First-principles data

Ti2Nb2WRu3 (space group I4mm)
functional: optB86b-vdW
remark: doubtful: it includes the strain energy of another functional's geometry
energy measured from that of the P4mm ordering with an unlike-pair fraction of 17%: -16.72 meV atom⁻¹